tetragonal Ba3Er2O5I2 (space group I4/mmm, no. 139), (100) face, atoms: as cut / r²SCAN (remark: 4f levels left out) / ionization energy (IE) calculated with a semilocal XC functional: 4.81 eV / semilocal electron affinity χ = E_vac − EC: 0.52 eV
triclinic Ti7SnO16 (space group P1, no. 1), start: r²SCAN / G₀W₀@r2SCAN / minimum direct G0W0 band gap (r2SCAN starting point): 4.21 eV / r2SCAN-based G0W0 direct–fundamental gap difference: 0.00 eV
orthorhombic MgAl2O4 (space group Imma, no. 74) / HSE / calculated band gap Eg: 6.34 eV
perovskite ZnGeO3 (space group Pnma, no. 62) / HSE06 with spin-orbit coupling where it matters, over all directions / effective mass of electrons: 0.27 m0
tetragonal V2Se (space group P4/nmm, no. 129) / r2SCAN+rVV10 (remark: the magnetic order is undecided) / largest local moment: 0.79 Bohr magnetons / magnetization: 0.00 T / unsigned degree of spin polarisation at EF: 0.00 %
triclinic Ag16ScGa15Se24S8 (space group P1, no. 1), (1-10) face / r²SCAN / surface energy σ: 0.42 J/m^2
Mg6Ni (space group P-1), (100) surface / the study of adsorption in HSE06 (starting from r2SCAN's structures) / ΔE_ads(OH) at the HSE06 level: -1.84 eV / adsorption energy E_ads of Cl at the HSE06 level: -2.15 eV / HSE06 adsorption energy of Cl relative to that of OH: -0.311 eV
AsTeS2 (space group P1) / r²SCAN / V/N: 33.3 Å3/atom
SrMg3SnN4 (space group Cm) / HSE / formation enthalpy: -0.58 eV/atom
tetragonal MgGeTeO6 (space group P42nm, no. 102) / r²SCAN / elastic shear modulus: 118 GPa / tensile modulus: 296 GPa
Fe53Rh (space group R32) / r²SCAN / magnetization M: 2.73 μ_B/atom
tetragonal Nb5Sb4 (space group I4/m, no. 87) / r2SCAN+rVV10 / bulk modulus B0: 106 GPa